| Crystal | Symmetry | Case | Method | Remark | Result |
|---|---|---|---|---|---|
| L12 Ni3Pt | Pm-3m | uniaxial strain ε = -1.5% along [110] | PBEsol | - | theoretical density 13.30 g/cm3; nearest-neighbor distance averaged over all atoms 2.507 angstrom; minimum distance from Ni to its nearest neighbors 2.507 angstrom; longest Ni bond length in the first coordination shell 2.547 angstrom; mean ε_trans 0.440 % |
| KSbSe2 | P4/mbm | - | r2SCAN | - | formation energy from the elements -0.55 eV per atom |
| GeBr4 | I-42m | at p = 6 GPa | PBEsol+D3 | - | calculated band gap 1.70 eV |
| FeHfBC | P4/nmm | (001) in-plane biaxial strain of +4.5%, no out-of-plane cell relaxation | OFR2 | not the ground state | density of electronic states g(E) within roughly 0.2 eV on either side of the Fermi level 0.325 states/eV per atom; spin polarization near E_F -43.04 %; highest spin moment of any atom 1.506 Bohr magnetons |